{"formula": "Ba1 Pd1 Sr1", "sg": "C2/m", "xc": "r2SCAN+rVV10", "formation energy from the elements [eV/atom]": -0.39}
{"formula": "Ba2MgAu4Ga3", "sg": "P-4m2", "xc": "r2SCAN", "formation energy from the elements [eV/atom]": -0.63}
{"formula": "C12H11NO3", "sg": "P-1", "xc": "r2SCAN+rVV10", "formation energy from the elements [eV/atom]": -0.23}
{"formula": "Fe5 Ir1 Rh4", "sg": "P4/mmm", "xc": "r2SCAN", "formation energy from the elements [eV/atom]": -0.22}
{"formula": "Ca3 Pd4", "sg": "R-3", "xc": "r2SCAN", "formation energy from the elements [eV/atom]": -0.62}
{"formula": "LaRhCuSn2", "sg": "P4/nmm", "xc": "r2SCAN", "formation energy from the elements [eV/atom]": -0.67}
{"formula": "Mn2 Sb1 Sc6", "sg": "Immm", "xc": "r2SCAN", "formation energy from the elements [eV/atom]": -0.27}
{"formula": "La6 S4 Sn1", "sg": "Cmcm", "xc": "r2SCAN+rVV10", "formation energy from the elements [eV/atom]": -1.97}
{"formula": "Br5 Fe1 Pb1 Rb1", "sg": "C2/c", "xc": "r2SCAN+U+rVV10", "formation energy from the elements [eV/atom]": -1.16}
{"formula": "Ba1 Hg1 Se4 Sn1", "sg": "Ama2", "xc": "r2SCAN+rVV10", "formation energy from the elements [eV/atom]": -0.99}
{"formula": "Ce1 Dy3 K3 Se8", "sg": "R-3m", "xc": "r2SCAN+rVV10", "formation energy from the elements [eV/atom]": -2.00}
{"formula": "C6H4CaN2O5", "sg": "P2_1/c", "xc": "r2SCAN+rVV10", "formation energy from the elements [eV/atom]": -0.88}